[r2SCAN with HSE06 band edges] breyite (CaSiO3), Er on the Ca site (ErCa), 2i position, fractional coordinates 0.24, 0.26, 0.0 (remark: further charges may be stable; 4f levels left out): ε(1+/1-) − E_v = 5.96 eV, E_c − ε(1+/1-) = 0.63 eV
[DD-RSH-CAM] ordered Hf0.5Ti0.5O2 (space group No. 13), Al on the Ti site (AlTi): ε(1+/0) − E_v = 1.35 eV, E_c − ε(1+/0) = 4.44 eV, ε(0/1-) − E_v = 1.71 eV, E_c − ε(0/1-) = 4.08 eV
[r2SCAN+rVV10 with HSE06 band edges] InGeS3 (space group No. 162), As on the S site (AsS): ε(3+/2+) − E_v = 0.35 eV, E_c − ε(3+/2+) = 1.56 eV, ε(2+/1+) − E_v = 0.59 eV, E_c − ε(2+/1+) = 1.32 eV, ε(1+/0) − E_v = 0.99 eV, E_c − ε(1+/0) = 0.92 eV
[hybrid DFT (HSE06)] CaBi6V4O20 (space group P-1), O vacancy, site 2i at 0.06 0.81 0.42 (remark: further charges may be stable): ε(2+/1+) − E_v = 3.13 eV, E_c − ε(2+/1+) = 0.86 eV, ε(1+/0) − E_v = 3.38 eV, E_c − ε(1+/0) = 0.60 eV
[r2SCAN with HSE06 band edges] Al2Si2O7 (space group No. 15), Si self-interstitial (Si_i): ε(2+/0) − E_v = 4.50 eV, E_c − ε(2+/0) = 2.68 eV, ε(0/1-) − E_v = 4.98 eV, E_c − ε(0/1-) = 2.20 eV, ε(1-/2-) − E_v = 5.86 eV, E_c − ε(1-/2-) = 1.33 eV
[r2SCAN with HSE06 band edges] Mg6GeO8 (space group No. 225), O vacancy defect (VO), reduced coordinates (0.23, 0, 0), position 24e (remark: further charges may be stable): ε(2+/1+) − E_v = 2.85 eV, E_c − ε(2+/1+) = 3.33 eV, ε(1+/0) − E_v = 3.42 eV, E_c − ε(1+/0) = 2.77 eV
[r2SCAN+rVV10 with HSE06 band edges] chalcopyrite MgGeSb2, C on the Sb site (CSb): ε(0/1-) − E_v = 0.02 eV, E_c − ε(0/1-) = 0.98 eV
[r2SCAN with HSE06 band edges] GaCuOS (space group No. 14), Mg on the Cu site (MgCu): ε(1+/0) − E_v = 1.31 eV, E_c − ε(1+/0) = 0.03 eV
[DD-RSH-CAM] ZnBa2N2 (space group No. 139), La on the Ba site (LaBa) (remark: further charges may be stable): ε(1+/0) − E_v = 1.65 eV, E_c − ε(1+/0) = 0.01 eV
[r2SCAN with HSE06 band edges] CuAgGeSe3 (space group No. 9), N on the Se site (NSe), Wyckoff position 4a (0.37, 0.07, 0.63): ε(0/1-) − E_v = 0.16 eV, E_c − ε(0/1-) = 0.29 eV
[DD-RSH-CAM] ScGeSbO6 (space group No. 102), Sb vacancy defect (VSb): ε(4-/5-) − E_v = 3.84 eV, E_c − ε(4-/5-) = 1.26 eV
[hybrid DFT (HSE06)] perovskite YGaO3 (space group Pnma), F on O's site, site 8d at 0.2 0.55 0.7 (remark: further charges may be stable): ε(1+/1-) − E_v = 5.68 eV, E_c − ε(1+/1-) = 0.13 eV